First-principles data

aluminum nitride, Mg-for-Al substitution next to a Li-for-Al substitution ($\mathrm{Mg_{Al}}$–$\mathrm{Li_{Al}}$), charge 0, spin 3/2, about Cs symmetry, nucleus: Al with 4 N at 1.86 to 1.89 Å, 1.86 Å from the atom with the most spin, mean of 2 alike
functional: HSE06
e²qQ/h of ²⁷Al: 2.12 MHz
EFG asymmetry parameter η: 0.81
local spin population from Voronoi analysis: -0.001 electrons
integrated s spin density inside the atomic PAW sphere: -0.003 electrons
PAW-sphere p spin population of the atom: -0.005 electrons
d-orbital spin population in the atom's PAW sphere: 0.004 electrons

alpha-alumina, N-for-O substitution next to a Ge-for-Al substitution ($\mathrm{N_{O}}$–$\mathrm{Ge_{Al}}$), charge +1, spin 1/2, about C1 symmetry, nucleus: Al with 5 O at 1.82 to 1.98 Å and 1 N at 2.05 Å, 2.05 Å from the atom with the most spin
functional: r2SCAN on HSE06 geometries
remark: the sign means little, as η is near 1
e²qQ/h of ²⁷Al: -3.66 MHz